First-principles data

Compound	Space group	Case	Theory	Remark	Result
the gas-phase dissociation Ta(SiMe3)Cl4⁻ → TaCl4⁻ + SiMe3	-	-	ωB97M-V//ωB97X-D3(BJ)	not checked against measurements; a ground state's spin is unsure	energy of dissociation at 0 K 2.51 eV
bare TiSi2 (001) substrate (C54 phase)	-	C atom (bonded to O, and to 2 Si and Ti of the surface) of intact adsorbed CO, coverage 0.64 per nm²	PBEsol ΔSCF on r2SCAN+rVV10 geometries	its lab check passed, but had no case like this; the thin slab distorts; the surface is metastable, as it has a lower form	C 1s binding energy (referenced to the Fermi level, calibrated to one measured line) 284.21 eV
TiO2 in the anatase structure	-	(001) film at +0.5% biaxial strain, space group I41/amd, the ideal anatase cell's axes a ≤ b, single domain at 0 K and fixed strain	LDA	the same calculation in r2SCAN+rVV10 missed its lab check	out-of-plane ε_r between E = −1 and +1 MV/cm 27.3; out-of-plane induced polarization at 1 MV/cm 2.33 μC cm⁻²; energy density ∫E dP on charging to 1 MV/cm along the surface normal 1.19 J/cm³
substitutional Ga at a site 4.6 Å below the Nb(110) surface	-	-	rev-vdW-DF2	-	vertical offset of Ga above the highest atoms of the clean substrate -4.57 Å; off-center displacement of Ga 0.01 Å; shortest d(Ga–Nb) 2.85 Å; Ga Bader charge -0.69 e; maximum displacement of the host atoms 0.06 Å
amorphous form of InGaZnO4	-	O atom (bonded to 2 In and 2 Zn; 3.04 Å from the defect) at an O vacancy holding one H (charge +1; as H on metal; the missing O was bonded to 1 In and 2 Ga; nearest metals Ga at 1.9 Å, Ga at 2.1 Å, In at 2.3 Å, Zn at 2.8 Å and Zn at 3.1 Å)	r²SCAN	such values missed their lab check; a learned potential made the glass; includes a lasting rearrangement of the glass	electric quadrupole coupling constant C_Q of the O-17 nucleus 1.58 MHz; quadrupolar asymmetry 0.37
sapphire (Al2O3)	-	As incorporated on the Al sublattice, neutral, 1e20 defects/cm³, averaged over directions	PBEsol (partly with r2SCAN force constants) + T-matrix and Boltzmann transport	the same calculation in r2SCAN missed its lab check	lattice thermal conductivity at 300 K with defect scattering from the mass difference only 31.3 W/m·K; κ_L (300 K, defect IFC perturbation only) 31.7 W/m·K
amorphous Si3N4 with surface densities of 4.3 NH2 and 4.3 NH per nm²	-	reaction N-H* + Ru(EtCp)2 → N-Ru(EtCp)* + EtCpH (Ru(EtCp)2 = bis(ethylcyclopentadienyl)ruthenium) at a full inhibitor layer of methanesulfonic acid (bound by MeSO3H + NH2* → CH3SO3* + NH3; 3.4 per nm²), 1.16 nm² cell	r2SCAN+rVV10	not checked against measurements; its edge-sharing tetrahedra may be unusually reactive; one patch of a glass that a learned potential made; the slab has a lower form	reaction energy with the products still adsorbed, referenced to the separated reactants 2.79 eV; net reaction energy with reactants and products at infinite separation 3.14 eV
dissociative electron capture by gaseous CH2BrI to give CHBrI⁻ and atomic hydrogen	-	-	CCSD(T)//ωB97X-D3(BJ)	not checked against measurements	thermodynamic threshold energy at 0 K 2.26 eV
Ga-Zn-O in the amorphous phase (Ga:Zn at. ratio 1:2)	-	O atom (neighbours Ga at 1.87 Å (which has 4 O), Zn at 1.98 Å (4 O), Zn at 2.03 Å (4 O), Zn at 2.15 Å (4 O); 2.49 Å from the defect) at interstitial H (charge 0; as H on metal; nearest metals Zn at 1.7 Å, Zn at 1.9 Å, Zn at 2.9 Å, Zn at 3.0 Å and Ga at 3.1 Å)	LAK on r2SCAN geometries	a learned potential made the glass; this form is never the stable one in HSE06	spin-up minus spin-down s-electron count in the atomic PAW sphere 0.005 electrons; p spin population ρ_p inside the atom's PAW sphere 0.095 electrons
freestanding ZrO2 membrane with (010) faces and 2 cation layers, derived from the monoclinic P21/c polymorph	-	bare	PBEsol on r2SCAN+rVV10 geometries	not checked against measurements; it may have no barrier to the lower form; only metastable	E_surf (mean of both faces) 1.98 J/m²; relative energy ΔE referenced to monoclinic P21/c bulk 1658.5 meV per cation; unsigned vacuum potential jump ΔV_vac between opposite faces 0.07 eV
bare Co(0001) surface	-	ordered monolayer of the alkyne C14H26 (R-C≡CH → RCC* + ½ H2, R = dodecyl)	BEEF-vdW on rev-vdW-DF2 geometries	not checked against measurements; a small difference, which magnifies errors	ΔE_rxn per additional molecule for a coverage change from 3.81 to 4.76 nm⁻² (exothermic if negative) -2.3 eV; ΔE_rxn per additional molecule for a coverage change from 4.76 to 5.44 nm⁻² (exothermic if negative) -0.3 eV
hydroxylated monoclinic HfO2(-111) with terminal and bridging OH densities of 2.3 and 2.3 nm⁻² respectively	-	band of the bend of OH bonded to two Hf (mixed with the Hf-O stretch of OH bonded to two Hf; the 4th highest in wavenumber of 5 such; one mode per cell) at the reacting site after the step O-HfCl3* + H2O → O-HfCl2(OH)* + HCl (earlier: HfCl4 binds at O-H and loses Cl as HCl), 1.3 nm² cell	r2SCAN+rVV10	such values missed their lab check in r2SCAN+rVV10; the product may have lower forms	wave number (harmonic) 605 cm⁻¹
Al	Fm-3m, #225	Ti–Ti solute pair (both atoms on Al lattice sites), 108-site supercell, 3.85 Å apart, on lattice sites 3.99 Å apart, sharing 4 host neighbours	r²SCAN	this method missed its lab check on indium's pairs in Cu and Ag	E_bind (> 0 attractive, < 0 repulsive) 0.149 eV
gas-phase reaction MoOF4 + SiH(NH2)3 → MoH(OSi(NH2)3)F4	-	second reactant: a molecular model of a hydride on nitride; surface modeled: silicon nitride	r2SCAN-D4//ωB97X-D3(BJ) (ωB97X-V for some structures)	not checked against measurements; the new group bends back onto the metal, which a surface may not allow	enthalpy of reaction at 298 K -43.4 kJ mol⁻¹
alpha-GaN	-	As incorporated on the Ga sublattice, net spin 0 μB at charge +2 and 1 μB at charge +1	HSE	one charge is never the lowest (negative U)	charge-state transition level (2+/+) referenced to the VBM 3.01 eV; charge-state transition level (2+/+) under the CBM 0.21 eV
diamond-cubic Ge	-	substitutional P, at the measured lattice, charge +1	r²SCAN	such values missed their lab check; one k-point can split like atoms by about 0.3 eV	average change in germanium 2p binding energy from its perfect-crystal value for 4 atoms 2.4 Å from the defect center (initial-state approximation) 0.65 eV; average change in germanium 2p binding energy from its perfect-crystal value for 11 atoms 4.0 Å from the defect center (initial-state approximation) 0.25 eV
amorphous SiO2 with a methylated surface, used as a model of SiOCH, having 2.8 Si-CH3 and 1.4 OH per square nanometer	-	reaction [C5H9N2]* + RuO4 → [C5H9N2]O2RuO2* at a full inhibitor layer of 1,3-dimethylimidazol-2-ylidene (bound by IMe + H* → C5H9N2*; 0.7 per nm²), 1.45 nm² cell	r2SCAN+rVV10	not checked against measurements; an unconfirmed saddle; one patch of a glass that a learned potential made; the slab may have a lower form	transition-state energy referenced to the reactants at infinite separation 0.22 eV; activation energy E_a referenced to the adsorbed state 0.71 eV
gaseous Ni(CO)3(N2)	-	name: tricarbonyl(dinitrogen)nickel	ωB97M-V//ωB97X-D3(BJ)	-	Ni 3d AO contribution to the ionized MO (vertical ionization) 74 %; C 2p AO contribution to the ionized MO (vertical ionization) 9 %; C 2s AO contribution to the ionized MO (vertical ionization) 6 %; O 2p AO contribution to the ionized MO (vertical ionization) 5 %; r.m.s. radius of the orbital that loses an electron on vertical ionisation 1.3 Å
elementary step Si2H6* + * → SiH3SiH2* + H* on Mo3Si(110) with Si termination	-	-	r2SCAN+rVV10//rev-vdW-DF2	the same calculation in rev-vdW-DF2 missed its lab check; an adsorbate has partly split; the barrier may be too low, as DFT didn't follow the whole path	reaction barrier measured from the adsorbed reactant 0.40 eV
N dangling bond (backed by two Si and one Ga) near the interface of Si3N4 on the polar faces of GaN	-	1.3 Å into the amorphous Si3N4 from interface 1, the Ga face, (0001), of GaN against Si3N4, total charge 0, reaction: N-H + H′2 → N-H′ + HH′	r2SCAN+rVV10	one path at one site in one model; an end point may not be fully relaxed; the path dips below its end; not checked against measurements	energy change of the reaction (products minus reactants) 0.00 eV
zinc-blende-type AlN alloyed with Ga at a cation fraction of 83.3%	-	stress-free, one quasi-random Ga40Al8N48 cell	GGA-PBEsol	not checked against measurements	total energy difference with respect to the wurtzite phase 14.2 meV per formula unit
amorphous In-Zn oxide (In:Zn = 2:1)	-	Zn atom (bonded to 4 O; 3.43 Å from the defect) at an O vacancy holding one H (charge +1; as H on metal; the missing O was bonded to 2 In and 2 Zn; nearest metals In at 2.1 Å, Zn at 2.2 Å, Zn at 2.6 Å, In at 2.6 Å and Zn at 3.3 Å)	HSE06 on r2SCAN geometries	such values missed their lab check; a learned potential made the glass	⁶⁷Zn NMR quadrupolar coupling parameter C_Q -26.2 MHz
RuCl4(a) + H(a) → RuCl3(a) + HCl(a) on CsCl-type RuSi(110) (Ru/Si-terminated)	-	-	r2SCAN+rVV10//rev-vdW-DF2	this method puts whole depositions too far uphill	ΔE_r (each adsorbed species calculated separately) 0.82 eV
gas-phase dissociative electron attachment e⁻ + HfCl3(NEtMe) → HfCl3 + NEtMe⁻	-	-	r2SCAN-D4//ωB97X-D3(BJ)	not checked against measurements	thermodynamic threshold energy at 0 K 3.53 eV